Calculated properties

Ti2CN in I41/amd, B trapped at a vacancy of C, B next to 6 Ti | r2SCAN | shortest B-Ti interatomic distance 2.16 Å | distance from B to the nearest ideal C lattice site (vacant) 0.00 Å